PBEsol gives the band of the O-H stretch of weakly hydrogen-bonded OH bonded to Si (the lower in wavenumber of 2 such; one mode per cell) at the reacting site before the step Mg-O-H* + Hf(NMe2)4 → Mg-O-Hf(NMe2)3* + HNMe2 (earlier: MgCp2 binds at O-H and loses Cp as CpH, then H2O replaces the grafted group's Cp with OH, releasing CpH) on α-cristobalite SiO2(101) slab bearing 4.9 single silanols (≡Si-OH) per square nanometer of surface (slab model with a cell area of 1.6 nm²) (remark: such values missed their lab check in r2SCAN+rVV10; other bonds also changed, which the equation doesn't show) a harmonic vibrational wavenumber ν̃ of 3427 1/cm.